Calculated properties

With PBE, we obtain for MnCdV2O7 (#5) a crystallographic density Dx of 4.224 g/cm3, a mean distance to the closest neighbouring atom of 1.801 Å, a lattice parameter a of 7.013 Å, a length of lattice vector b of 8.822 Å, a lattice constant c of 4.997 Å and an interaxial angle β in the conventional cell of 104.2 deg.

Calculations on Zn2InAlGa2O8 (#8) with PBE yield a crystallographic density Dx of 5.651 g/cm3, a mean distance to the closest neighbouring atom of 1.960 Å, a lattice parameter a of 17.43 Å, a length of lattice vector b of 3.253 Å, a lattice constant c of 5.633 Å and an interaxial angle β in the conventional cell of 96.49 deg.